{"formula": "FeIr3", "sg": "P63/mmc", "xc": "r2SCAN", "ρ_calc [g/cm^3]": 19.09, "energy relative to competing phases [meV/atom]": 40, "cohesion energy [eV/atom]": 6.58, "N(EF) [per eV per atom]": 0.78, "lab value": "FeIr3 (chengdeite, Pm-3m): density 19.3 g/cm³ (X-ray density)"}
{"formula": "LiAlCr4S8", "sg": "F-43m", "xc": "HSE06", "calculated min. direct gap [eV]": 2.71}